DFT results

Crystal	Case	Theory	Remark	Result
amorphous InGaO_x (In/Ga = 1/2)	O atom (bonded to 2 In and 1 Ga; 3.46 Å from the defect) at interstitial H (charge +1; as a hydroxyl; nearest metals Ga at 2.3 Å, Ga at 2.7 Å, In at 2.7 Å, Ga at 2.8 Å and Ga at 2.9 Å)	HSE06 on r2SCAN geometries	such values missed their lab check; a learned potential made the glass; includes a lasting rearrangement of the glass	¹⁷O quadrupolar coupling constant C_Q 6.58 MHz
aqueous conversion of [Pd(CH2N5)(CH3N5)(OH)(H2O)] (square planar, singlet, ligand bound by 2 ring N, protonated at ring N) to [Pd(CH2N5)2(H2O)2] (square planar, singlet, ligand bound by 2 ring N)	balanced by liquid water; ligand, in any protonation state: 5-aminotetrazolate	ωB97M-V/SMD//B3LYP-D4 with no outer waters	not checked against measurements	standard-state Gibbs free energy change (25 °C) 2.6 kJ mol⁻¹